Task: estimate the RPBE result for the Ni$_\text{W}$-v$_\text{W}$ associate in W (space group Im$\bar{3}$m) (at the lowest point of the migration energy curve) (remark: the same calculation in PBEsol missed its lab check).
Answer: defect relaxation volume -9.3 Å3

Q: What does DFT-HSE06 give for interstitial Co in theta-Al2O3 (space group C2/m) (in the lowest form on its migration path) (remark: a rival form or path lies close; not checked against measurements)?
A: The relaxation volume ΔV$_{rel}$ of the 0 charge state is 11.8 Å3.

Task: estimate the DFT-r2SCAN result for the rearranged defect that started as C on the Al site in NiAl (space group Pm$\bar{3}$m) (remark: a host atom left its site as it relaxed).
Answer: defect relaxation volume (216-site supercell) 1.8 Å3, d$_{min}$(defect–Ni) 1.76 Å and off-site displacement of C from its initial lattice site 1.14 Å

Q: What does DD-r2SCAN give for the Fe$_\text{Si}$ defect in beta-Si$_{3}$N$_{4}$ (space group P6$_{3}$/m) (lowest-energy structure taken separately for each charge) (remark: not checked against measurements)?
A: The relaxation volume (charge state -1, electron reservoir at the VBM) is 7.8 Å3 and the charge-state -1 relaxation volume, Fermi level pinned to the conduction band edge is 5.6 Å3.

Task: estimate the DFT-r2SCAN result for the Sc$_\text{B}$ defect in cubic BAs (space group F$\bar{4}$3m) (lowest-energy structure taken separately for each charge) (remark: not checked against measurements).
Answer: relaxation volume ΔV$_{rel}$ of the 0 charge state 18.8 Å3, rate of change of formation energy with (001) in-plane biaxial tensile strain at charge 0 -254 meV/%, strain sensitivity of the defect formation energy under [110] uniaxial tensile stress, signed minimum over orientations (q = 0) -204 meV/% and dE_f/dε for uniaxial stress ∥ [110] (ε > 0 in tension, q = 0, max. over orientations) -47 meV/%

Q: What does HSEsol give for Si on Al's site next to a vacancy of La in rhombohedral LaAlO3 (space group R-3c) (in its lowest form at each charge) (remark: rough, as the host's stress is far from linear; not checked against measurements)?
A: The relaxation volume (charge state -1, electron reservoir at the VBM) is -6.0 Å3 and the charge-state -1 relaxation volume, Fermi level pinned to the conduction band edge is -4.3 Å3.

Task: estimate the DFT-r2SCAN result for Si on Ga's site next to interstitial H in zinc-blende GaAs (space group F-43m) (in its lowest form at each charge).
Answer: relaxation volume ΔV$_{rel}$ of the 0 charge state -0.6 Å3, rate of change of formation energy with (001) in-plane biaxial tensile strain at charge 0 3 meV/%, strain sensitivity of the defect formation energy under [110] uniaxial tensile stress, signed minimum over orientations (q = 0) -2 meV/% and dE_f/dε for uniaxial stress ∥ [110] (ε > 0 in tension, q = 0, max. over orientations) 5 meV/%

Task: estimate the DFT-HSE06 result for the F$_\text{O}$-N$_\text{O}$ associate in Si$_{2}$N$_{2}$O (space group Cmc2$_{1}$) (lowest-energy structure taken separately for each charge) (remark: not checked against measurements).
Answer: relaxation volume (charge state +1, electron reservoir at the VBM) 2.3 Å3 and charge-state +1 relaxation volume, Fermi level pinned to the conduction band edge 11.6 Å3

Q: What does DFT-r2SCAN give for P on Si's site next to interstitial C in 4H-SiC (space group P63mc) (in its lowest form at each charge) (remark: not checked against measurements)?
A: The relaxation volume ΔV$_{rel}$ of the 0 charge state is 9.9 Å3, the rate of change of formation energy with (001) in-plane biaxial tensile strain at charge 0 is -366 meV/%, the strain sensitivity of the defect formation energy under [100] uniaxial tensile stress, signed minimum over orientations (q = 0) is -230 meV/% and the dE_f/dε for uniaxial stress ∥ [100] (ε > 0 in tension, q = 0, max. over orientations) is 21 meV/%.

Task: estimate the DFT-HSE06 result for the Cl$_\text{O}$-Ga$_\text{Zr}$ associate in m-ZrO$_{2}$ (lowest-energy structure taken separately for each charge) (remark: not checked against measurements).
Answer: relaxation volume (charge state -2, electron reservoir at the VBM) 7.4 Å3, charge-state -2 relaxation volume, Fermi level pinned to the conduction band edge 8.6 Å3, ∂E^f/∂ε$_{biax}$, (001) plane, tensile ε > 0, q = -2, E$_{F}$ = VBM -201 meV/% and dE^f/dε under [100] uniaxial tension, charge state -2, E$_{F}$ = E$_{V}$ -54 meV/%

Task: estimate the DD-r2SCAN result for the B$_\text{Ge}$-Li$_\text{i}$ associate in diamond-cubic Ge (space group Fd$\bar{3}$m) (lowest-energy structure taken separately for each charge).
Answer: relaxation volume ΔV$_{rel}$ of the 0 charge state -14.2 Å3, rate of change of formation energy with (001) in-plane biaxial tensile strain at charge 0 85 meV/%, strain sensitivity of the defect formation energy under [110] uniaxial tensile stress, signed minimum over orientations (q = 0) 37 meV/% and dE_f/dε for uniaxial stress ∥ [110] (ε > 0 in tension, q = 0, max. over orientations) 47 meV/%

Q: What does DD-r2SCAN give for the N$_\text{O}$-Sn$_\text{Si}$ associate in quartz (SiO$_{2}$) (space group P3$_{2}$21) (lowest-energy structure taken separately for each charge) (remark: not checked against measurements)?
A: The relaxation volume ΔV$_{rel}$ of the 0 charge state is 16.8 Å3.